| Compound | Symmetry | Functional | Net magnetic moment [μB per atom] |
|---|---|---|---|
| Cu10AlCo | P-62m | optB86b-vdW+SOC | 0.1 |